DFT results

AlSr₃O (Pm3̄m, no. 221) / r²SCAN+rVV10 / density of states at the Fermi level 0.39 per eV per atom
Rh₂Ni₇La₃ (R3̄m, no. 166) / DFT (r2SCAN) / density of states at the Fermi level 0.69 per eV per atom
Ba5Ag5Zn2 (C2/m) / DFT (r2SCAN) / density of states at the Fermi level 0.71 per eV per atom
Ca2Ni2Zn (Immm) / DFT (r2SCAN) / density of states at the Fermi level 0.51 per eV per atom
SnLa₃O (C2/m, no. 12) / r²SCAN+rVV10 / density of states at the Fermi level 0.62 per eV per atom
In₂Ag₂Mg₂Ba (R3̄m, no. 166) / DFT (r2SCAN) / density of states at the Fermi level 0.35 per eV per atom
AlIr₂B₂ (I4/mmm, no. 139) / DFT (r2SCAN) / density of states at the Fermi level 0.41 per eV per atom
SnAl₄Ag₃La₂ (P4̄m2, no. 115) / DFT (r2SCAN) / density of states at the Fermi level 0.37 per eV per atom
Al₄PdRh₅ (P4/mmm, no. 123) / DFT (r2SCAN) / density of states at the Fermi level 0.48 per eV per atom
CuPd₆Cr (P4/mmm, no. 123) / DFT (r2SCAN) / density of states at the Fermi level 1.24 per eV per atom
Ga₄Sc₃ (I4/mmm, no. 139) / DFT (r2SCAN) / density of states at the Fermi level 0.60 per eV per atom
IrNi₂Te₄ (C2/m, no. 12) / DFT (r2SCAN) / density of states at the Fermi level 0.52 per eV per atom